Computed values

crystal  space group  case  functional  remark  result
Ba₃AsP₂  P6̄2m  -  HSE06  -  formation energy per atom -1.18 eV atom⁻¹
Ti₄NbN₄  I4/m  -  r²SCAN  -  majority-minus-minority spin polarisation of the current 0.00 %; minimum plasma energy ħω_p over all directions 2.77 eV; plasma frequency maximized over polarization directions 4.07 eV; resistivity–MFP product 14.6 10⁻¹⁶ Ω m²; resistivity times electron mean free path along the axis where the product is smallest 12.3 10⁻¹⁶ Ω m²; (ρλ)_max (worst axis) 23.5 10⁻¹⁶ Ω m²
Li₂CdSnS₄  I4̄  -  r²SCAN  -  formation energy per atom -1.01 eV atom⁻¹
Na₄AgF₅  Immm  -  r2SCAN, harmonic  -  maximum phonon wavenumber at the r2SCAN level 411 1/cm; lowest cell-doubling phonon frequency (r2SCAN, negative if imaginary) 42 1/cm; band-edge frequency ratio f_upper/f_lower of the first phononic bandgap calculated with r2SCAN (1 if no gap exists) 1; harmonic vibrational heat capacity per unit volume at 298 K calculated with r2SCAN 2.955 MJ/(m³·K)
YNiSb  F-43m  temperature: 600, carriers: electrons, doping: 19  phonons at Γ and the response to a field (r2SCAN+rVV10)  -  relative permittivity εr (static, AMSET input) 19.5; polar phonon effective energy ħω_eff 26 meV
Sb₃AsS₆  Pmc2₁  -  r2SCAN+rVV10  -  average volume per atom 24.0 Å3/atom
PdAg₂  C2/m  -  r²SCAN  -  calculated band gap 0.00 eV
Fe5SiB2  I4/mcm  -  r2SCAN, for the best-conducting or the mean polarisation  above a zero of ε1 at 3.33 eV that is too damped to count  lowest plasmon resonance energy (max-conductivity or avg. polarization) 22.47 eV
Y2MgTe4  Fd-3m  -  HSE06  -  calculated band gap 1.32 eV
Ba₆PtAg  P3̄1c  -  r²SCAN  -  K0 13 GPa
LaHfSbO₆  P312  -  r²SCAN  -  average volume per atom 14.4 Å3/atom
LaMnInO₅  Pbam  (111) surface plane  r2SCAN+U  -  surface formation energy 1.28 J/m^2
Pt₈Au  Immm  -  r2SCAN+rVV10  -  K0 272 GPa
K2NiF4-type Sr₂MnO₄  -  -  Meep, on r2SCAN with the gap of HSE06  -  WGP ER (λ = 248 nm) 22.7 dB; wire grid polarizer transmission (248 nm) 49 %
PtSnO₄  I4₁md  (110) surface plane  r²SCAN  -  surface formation energy 1.76 J/m^2
MgZrO₃  R3c  -  HSE06 with independent particles, at long wavelengths  -  Δn(ω→0) (IPA on HSE06 bands) 0.048; independent-particle refractive index n(λ → ∞) from the HSE06 band structure 1.91